Calculated properties

Within HSE06, RbTaO3 (space group R3m) is found to have a calculated bandgap energy of 3.85 eV.